Computed values

gaseous ZrH(vinyl)3⁻, doublet, rearranged, anion of: hydridotrivinylzirconium / ωB97X-D3(BJ) / Hirshfeld atomic charge of Zr 0.42 e / net Hirshfeld spin population at the Zr site 0.64
zircon-type ZrSiO4, pair made of phosphorus incorporated on the silicon sublattice and fluorine incorporated on the oxygen sublattice, charge +1, spin 1/2, about Cs symmetry, nucleus: O with 1 Si at 1.64 Å and 2 Zr at 2.15 to 2.29 Å, 2.79 Å from the atom with the most spin, mean of 2 alike / HSE06 (remark: this charge is never the stable one) / p contribution to the site's PAW-sphere spin magnetisation 0.037 electrons
breaking of the Si-N bond by HF2⁻(aq) in SiN_x modeled as the cluster Si(OH)3-NHSiH3, 4 further explicit waters, etchant at 1 mol/L, associative path / PBE0-D3(BJ)/SMD//B3LYP-D4 (remark: this method missed its lab check) / G_rel of the reactant complex (RC) at 25 °C, with the infinitely separated reactants set to zero 10.2 kJ/mol / G(TS1) − G(separated reactants) for Si–F bond formation with H transfer at 25 °C 46.4 kJ/mol / Gibbs energy change from the separated reactants to the first intermediate (adduct) at 25 °C 30.5 kJ/mol / G_rel of the 2nd TS (H transfer, 25 °C, reference: reactants at infinite separation) 44.0 kJ/mol / ΔG(IM2) relative to isolated reactants (adduct, T = 25 °C) 4.9 kJ/mol / G(TS3, Si-N breaking) − ΣG(isolated reactants) at 25 °C 7.1 kJ/mol
In-Zn-O in the amorphous phase (In:Zn at. ratio 1:5), Zn atom (bonded to 4 O; 3.56 Å from the defect) at an O vacancy holding one H (charge -1; as H on metal; the missing O was bonded to 1 In and 3 Zn; nearest metals Zn at 1.6 Å, Zn at 1.9 Å, In at 2.1 Å, Zn at 2.5 Å and Zn at 3.1 Å) / HSE06 on r2SCAN geometries (remark: such values missed their lab check; a learned potential made the glass; it may ionize in a larger cell; metals trap two of the electrons, and in HSE06 such forms are almost never as stable as charge +1) / C_Q (e²qQ/h) of ⁶⁷Zn 16.1 MHz
bare Al(111), ordered monolayer of the amine C8H19N (R-NH2 → RNH2*, R = octyl), 4.84 molecules per nm², 1 per cell / rev-vdW-DF2 (remark: this kind of calculation missed its lab check; such tilts were far too large) / angle between the chain axis and the surface normal 31 degrees
decomposition of *HCOOH to *HCO and *OH on (CH3)3CN-modified Mo(110) ((CH3)3CN coverage 2.9 nm⁻²), 1.75 nm² cell / harmonic transition-state theory on optB88-vdW//rev-vdW-DF2 (remark: the same calculation in rev-vdW-DF2 missed its lab check on clean surfaces' barriers; any barrier to entering the layer is left out) / log10 of the reactive uptake coefficient at 300 °C, excluding site blocking by the layer 0.0
α-quartz SiO2(10-10) with 7.6 vicinal SiOH/nm², those unreacted O-H bonds that were held in place (4 per cell) around the step O-H* + HfCl4 → O-HfCl3* + HCl, 1.3 nm² cell / finite-field PBEsol (remark: not checked against measurements; each bond is taken as a local mode) / total IR intensity of their stretching modes before the reaction step (electric field normal to the surface) 11 km/mol
bare Re(0001) surface, ordered monolayer of the carboxylic acid C13H26O2 (R-COOH → RCOO* + ½ H2, R = dodecyl) / rev-vdW-DF2 (remark: this kind of calculation missed its lab check) / packing density with the lowest energy per molecule among 3.81, 4.36 and 5.08 3.81 molecules/nm²
a single Mn adatom on Rh(111) under 3% of biaxial compression / transition-state theory on r2SCAN+rVV10 with PBEsol's prefactor (remark: not checked against measurements; the slab's magnetism may be an artefact) / surface-diffusion hop rate per path, lowest-barrier direction, 25 °C 5e+10 s⁻¹
Ir(111)-(2×2) with 0.25 ML of O in fcc sites, Nb atom (bonded to 5 Cl, and to O of the surface) of intact adsorbed NbCl5, coverage 0.98 per nm² / PBEsol ΔSCF on r2SCAN+rVV10 geometries (remark: not checked against measurements; partly dissociated, with a bond stretched by over 18%; at best metastable, as a reacted form is lower; a bond of the surface opens; less sure for a transition metal in a compound) / XPS chemical shift of Nb 3d5/2 vs. Nb bonded to 5 Cl in NbCl5(g) (adsorbate-free surface work function added) -3.33 eV
the gas-phase protolysis GeCl3I + HI → GeCl2I2 + HCl / r2SCAN-D4//ωB97X-D3(BJ) / 298 K reaction enthalpy -7.4 kJ/mol
ordered Ga0.75Al0.25P [P-43m], cerium incorporated on the gallium sublattice, an ordered alloy / r2SCAN with HSE06 band edges (remark: less sure for a partly filled d or f shell; not checked against measurements) / donor level (+/0) above Ev 0.45 eV / donor level (+/0) below Ec 1.84 eV
RuTi [Pm-3m], In on Ti's site, rich limits set by the pure elements or spontaneous vacancies, ignoring other compounds / optB86b-vdW on r2SCAN geometries (remark: not checked against measurements) / solution energy of In under Ru-rich conditions, relative to bulk In -0.21 eV / solution energy of In under Ti-rich conditions, relative to bulk In 1.32 eV
BN [F-43m], S on N's site next to a vacancy of B, charge +1, spin 1/2, about Cs symmetry, nucleus: B with 4 N at 1.53 to 1.56 Å, 1.53 Å from the atom with the most spin, mean of 2 alike / r2SCAN on HSE06 geometries (remark: may be spin-contaminated) / e²qQ/h for ¹¹B -0.21 MHz / Voronoi spin population of the atom -0.009 electrons
H-precovered InN(0001), reaction site excepted, reaction Ga(C2H5)3(g) + NH2* → NH(Ga(C2H5)2)* + C2H6(g) (exchange with a surface group; the two bonds swap partners) at a surface In atom, H on three top atoms in four, a neighbouring In bears H, 1.30 nm² cell / r2SCAN+rVV10 (remark: not checked against measurements; a higher saddle may lie on the way; a lower path may exist; the saddle covers only a later part of the step; the saddle covers only part of the step; the surface rearranged as it relaxed) / Ea,rev (from adsorbed products) 0.78 eV
In-Ga-O in the amorphous phase (In:Ga at. ratio 2:1), O atom (bonded to 3 In; 3.14 Å from the defect) at an O vacancy holding one H (charge +1; as H on metal; the missing O was bonded to 4 In; nearest metals In at 2.1 Å, In at 2.1 Å, In at 2.4 Å, In at 2.5 Å and Ga at 3.4 Å) / r²SCAN (remark: not checked against measurements; a learned potential made the glass; without the cell's charged background, about 0.2 eV higher per unit of positive charge; with the core hole its sign may differ) / O 1s binding energy shift in the initial-state approximation, relative to the O mean in the pristine film -0.06 eV / initial-state ΔBE(O 1s) vs. the same atom without the defect 0.04 eV
monolayer MoS2 with one in 16 top-layer S atoms missing, etch step SF4(g) → F (on 3 Mo) + SF3 (near the surface, with no covalent bond to it) (SF4 breaking its S-F bond), 1.40 nm² cell / r2SCAN+rVV10 (remark: charges from the smooth valence density) / net atomic charge of the reacting S in the TS from Bader analysis 2.50 e / net atomic charge of the reacting F in the TS from Bader analysis -0.72 e
platinum dialuminide [Fm-3m], vacancy-mediated rhenium diffusion, on Al's site, paired with a vacancy of Al / optB86b-vdW on r2SCAN geometries (remark: the same calculation in r2SCAN missed its lab check; a structure wasn't relaxed in its final electronic state) / activation energy of diffusion at a fixed vacancy concentration 1.63 eV
O2 on the fluorinated rutile GeO2(110) surface carrying 5.6 terminal and 5.6 bridging F atoms per nm², coverage 0.93 per nm², intact / r2SCAN+rVV10 / min. nonbonded d(O···F), O in adsorbate, F in surface 2.94 Å / largest adsorption-induced change in O-O bond length -0.001 Å
slab model of the monoclinic ZrO2 (001) surface (P21/c, free-standing, 6 cation layers), 2×1 cell, bare, doped with 2 Gd for Zr and 1 O vacancy per 54 Å² cell, dopants in the second cation layer / r2SCAN+rVV10 (remark: not checked against measurements; includes a lasting rearrangement of the host) / average ECN of Gd 6.0 / average Gd bond length 2.312 Å / mean QTAIM charge of Gd 2.14 e / shortest interatomic distance d(Gd–Gd) 4.82 Å / minimum distance between Gd and the oxygen vacancy 2.07 Å / average change in the vectors between bonded atoms far from any dopant 0.02 Å
4H-SiC(000-1) with a monolayer of H (one on each outermost C atom), etch step F2(g) → F (on a further H) + F (on the site's neighbour Si), with the surface's C-Si and C-H parted, which frees HF (the first reaction of F2 near the C-Si back bond of (*Si)3CH), 0.98 nm² cell / rev-vdW-DF2//r2SCAN+rVV10 (remark: not checked against measurements; on the hexagonally stacked one of this polytype's two terraces; the path was followed in a higher electronic state) / reaction energy from separated reactants to product -2.81 eV
zinc-blende GaAs [F-43m], Be on Ga's site next to interstitial H, in its lowest form at each charge / HSE06 / ΔE^f (q = 0, hydrostatic, ΔV/V0 = -1.5%) -10 meV / ΔE^f (q = 0, hydrostatic, ΔV/V0 = +1.5%) 8 meV / formation energy relative to the unstrained crystal at -2% biaxial strain in the (001) plane, most stable orientation, defect charge 0 -28 meV / formation energy relative to the unstrained crystal at +2% biaxial strain in the (001) plane, most stable orientation, defect charge 0 3 meV / formation enthalpy change of the defect in charge state 0 with uniaxial loading along [110] to -1% strain, preferred orientation -17 meV / formation enthalpy change of the defect in charge state 0 with uniaxial loading along [110] to +1% strain, preferred orientation -13 meV
gas-phase proton-transfer reaction Ti(NH2)2I2 + NH3 → Ti(NH2)3I + HI / PW6B95-D3(BJ)//ωB97X-D3(BJ) (remark: the same calculation in ωB97M-V missed its lab check on activation energies; the saddle lies below the separated products) / enthalpy of the singlet transition state relative to the separated reactants at 298 K 51.5 kJ/mol
rhombohedral BaTiO3 [R3m], Mn on Ti's site / HSE06 (remark: not converged with the cell's size; less sure for a partly filled d or f shell; a charge may not be stable; the host's gap is unsure; this method missed its lab check) / triple donor level (3+/2+) above Ev 0.20 eV / triple donor level (3+/2+) below Ec 3.96 eV